formula	method	result
junction between AlxGa1−xAs (x = 0.125) and GaAs1−xSbx (x = 0.4375) on a (001) GaAs substrate	HSE06+SOC	conduction band step from Al0.125Ga0.875As to GaAs0.5625Sb0.4375 0.0868 eV; valence band step from GaAs0.5625Sb0.4375 to Al0.125Ga0.875As -0.660 eV; theoretical E_g(Al0.125Ga0.875As) 1.44 eV; theoretical E_g(GaAs0.5625Sb0.4375) 0.866 eV
In0.8125Ga0.1875As/In0.1875Al0.8125As0.4375Sb0.5625 on In0.75Al0.25As(001)	HSE06+SOC	conduction band step from In0.8125Ga0.1875As to In0.1875Al0.8125As0.4375Sb0.5625 1.18 eV; valence band step from In0.1875Al0.8125As0.4375Sb0.5625 to In0.8125Ga0.1875As -0.0780 eV; theoretical E_g(In0.8125Ga0.1875As) 0.406 eV; theoretical E_g(In0.1875Al0.8125As0.4375Sb0.5625) 1.51 eV
β-Al0.25Ga1.75O3/β-Al1.5Ga0.5O3 on β-AlGaO3(001)	a dielectric-dependent hybrid+SOC	conduction band step from β-Al0.25Ga1.75O3 to β-Al1.5Ga0.5O3 1.19 eV; theoretical E_g(β-Al0.25Ga1.75O3) 5.45 eV; theoretical E_g(β-Al1.5Ga0.5O3) 6.91 eV
In0.5625Ga0.4375As/AlAs0.4375Sb0.5625 on InP(001)	HSE06+SOC	conduction band step from In0.5625Ga0.4375As to AlAs0.4375Sb0.5625 0.909 eV; valence band step from AlAs0.4375Sb0.5625 to In0.5625Ga0.4375As -0.0300 eV; theoretical E_g(In0.5625Ga0.4375As) 0.601 eV; theoretical E_g(AlAs0.4375Sb0.5625) 1.48 eV
junction between GaSb and In0.0625Al0.9375As0.5625Sb0.4375 on a (001) GaSb substrate	HSE06+SOC	conduction band step from GaSb to In0.0625Al0.9375As0.5625Sb0.4375 0.130 eV; valence band step from In0.0625Al0.9375As0.5625Sb0.4375 to GaSb 0.566 eV; theoretical E_g(GaSb) 0.589 eV; theoretical E_g(In0.0625Al0.9375As0.5625Sb0.4375) 1.28 eV
Ge/Si0.03125Ge0.96875 on Si0.1875Ge0.8125(001)	HSE06+SOC	conduction band step from Ge to Si0.03125Ge0.96875 0.00132 eV; valence band step from Si0.03125Ge0.96875 to Ge 0.0302 eV; theoretical E_g(Ge) 0.710 eV; theoretical E_g(Si0.03125Ge0.96875) 0.741 eV
junction between ZnxCd1−xSe (x = 0.3125) and ZnxMg1−xTe (x = 0.5) on a (001) CdSe substrate	HSE06+SOC	conduction band step from Zn0.3125Cd0.6875Se to Zn0.5Mg0.5Te 1.42 eV; valence band step from Zn0.5Mg0.5Te to Zn0.3125Cd0.6875Se -0.454 eV; theoretical E_g(Zn0.3125Cd0.6875Se) 1.46 eV; theoretical E_g(Zn0.5Mg0.5Te) 2.42 eV
junction between Zn0.625Mg0.375Se0.75Te0.25 and ZnxMg1−xSe (x = 0.1875) on a (001) InP substrate	HSE06+SOC	conduction band step from Zn0.625Mg0.375Se0.75Te0.25 to Zn0.1875Mg0.8125Se 0.201 eV; valence band step from Zn0.1875Mg0.8125Se to Zn0.625Mg0.375Se0.75Te0.25 0.816 eV; theoretical E_g(Zn0.625Mg0.375Se0.75Te0.25) 2.20 eV; theoretical E_g(Zn0.1875Mg0.8125Se) 3.22 eV